Simulation summary

crystal  space group  system  method  work function [eV]
(001) Li$_{2}$NbNi$_{9}$Zn$_{4}$Sb$_{2}$ surface  #139  spin-paired calculation  r²SCAN  3.93